YNi₂Si₂ [I4/mmm] by PBE → density of states within about 0.2 eV of the Fermi energy 0.629 states/eV per atom
BaZrFe₄P₄ (010) surface [C2/m], slab thickness = 3.8 Å by PBEsol (remark: doubtful) → density of states within about 0.2 eV of the Fermi energy 1.552 states/eV per atom
Ru₃NiPt₂Al₆ (010) surface [Cmmm], slab thickness = 6.4 Å by PBEsol (remark: doubtful) → density of states within about 0.2 eV of the Fermi energy 0.461 states/eV per atom
Zr3Ga2 [P4/mbm], (100) surface, 10.9 Å film by PBEsol → density of states within about 0.2 eV of the Fermi energy 1.277 states/eV per atom
Pd4Se [P-421c], (001) surface, 5.6 Å film by r2SCAN → density of states within about 0.2 eV of the Fermi energy 0.777 states/eV per atom
Fe₂SSe [P2₁/m] by LDA (remark: doubtful) → density of states within about 0.2 eV of the Fermi energy 0.642 states/eV per atom
TiNb₂MoN₄ [P-6m2] by r2SCAN → density of states within about 0.2 eV of the Fermi energy 0.494 states/eV per atom
TaC, (001) film, about 11 Å thick by PBEsol → density of states within about 0.2 eV of the Fermi energy 0.353 states/eV per atom
CuAl (110) surface [P4/mmm], slab thickness = 4.1 Å by revPBE → density of states within about 0.2 eV of the Fermi energy 0.406 states/eV per atom
WMoGe₂ (10-10) surface [P-3m1], slab thickness = 5.4 Å by PBEsol → density of states within about 0.2 eV of the Fermi energy 0.610 states/eV per atom
FePdNi₂ (100) surface [I4/mmm], slab thickness = 7.3 Å by PBEsol → density of states within about 0.2 eV of the Fermi energy 1.099 states/eV per atom, electron spin polarization in an energy window around E_F -64.49 %, maximum site-projected spin moment 3.073 μB
YTe (11-20) surface [P6₃/mmc], slab thickness = 4.2 Å by PBE → density of states within about 0.2 eV of the Fermi energy 0.792 states/eV per atom
Cu3Au-type NbIr₃ by RPBE → density of states within about 0.2 eV of the Fermi energy 0.398 states/eV per atom, average v_F 5.981 10⁵ m/s
Ta₂PdS₆ [C2/m] by LDA → density of states within about 0.2 eV of the Fermi energy 0.145 states/eV per atom
WMo₂Ni₂ (100) surface [C2/m], slab thickness = 7.9 Å by PBE → density of states within about 0.2 eV of the Fermi energy 0.963 states/eV per atom
RhPt [P4/mmm] by RPBE → density of states within about 0.2 eV of the Fermi energy 1.699 states/eV per atom, average v_F 4.282 10⁵ m/s
D019 Zr₃Al (0001) surface, slab thickness = 10.0 Å by AM05 → density of states within about 0.2 eV of the Fermi energy 1.494 states/eV per atom
SrCa₅ [C2/m] by r2SCAN → density of states within about 0.2 eV of the Fermi energy 1.156 states/eV per atom
NiCu3 [Pmmm], (110) surface, 4.2 Å film by r2SCAN (remark: doubtful) → density of states within about 0.2 eV of the Fermi energy 0.657 states/eV per atom
NbSe2 [R-3m], sheet, 3 layers by PBE+D3(BJ) → density of states within about 0.2 eV of the Fermi energy 0.591 states/eV per atom
HfZr₂Ti₃N₆ (100) surface [C2/m], slab thickness = 4.7 Å by PBEsol → density of states within about 0.2 eV of the Fermi energy 0.666 states/eV per atom
anti-rutile Ti₂N (001) surface, slab thickness = 4.5 Å by PBE → density of states within about 0.2 eV of the Fermi energy 1.038 states/eV per atom
GeSi₄C (010) surface [Imm2], slab thickness = 7.2 Å by LDA → density of states within about 0.2 eV of the Fermi energy 0.227 states/eV per atom
ZnCdO2 [P4/mmm], (110) surface, 6.8 Å film by PBEsol → density of states within about 0.2 eV of the Fermi energy 0.080 states/eV per atom
WRh₃ (0001) surface [P6₃/mmc], slab thickness = 10.8 Å by PBE → density of states within about 0.2 eV of the Fermi energy 1.105 states/eV per atom
Sn, (110) film, about 12 Å thick, with In for the outermost Sn by WC → density of states within about 0.2 eV of the Fermi energy 0.641 states/eV per atom
ScN, film with its surfaces parallel to the (001) planes, slab thickness of about 11 Å by WC → density of states within about 0.2 eV of the Fermi energy 0.015 states/eV per atom
InBi (001) surface [P4/nmm], slab thickness = 9.8 Å by revPBE (remark: doubtful) → density of states within about 0.2 eV of the Fermi energy 0.316 states/eV per atom
Hf₅ZrN₆ (100) surface [C2/m], slab thickness = 13.5 Å by r2SCAN (remark: doubtful) → density of states within about 0.2 eV of the Fermi energy 0.306 states/eV per atom
DyLaCdZn [F-43m] by LDA → density of states within about 0.2 eV of the Fermi energy 3.828 states/eV per atom, average v_F 0.799 10⁵ m/s, electron spin polarization in an energy window around E_F -71.74 %, maximum site-projected spin moment 4.550 μB
CuGaAl, film with its surfaces parallel to the (110) planes, thickness ~8 Å, Si replacing the outermost Al atoms by PBEsol → density of states within about 0.2 eV of the Fermi energy 0.405 states/eV per atom
hcp Fe [P63/mmc], (10-10) surface, 4.3 Å film by revPBE (remark: doubtful) → density of states within about 0.2 eV of the Fermi energy 2.112 states/eV per atom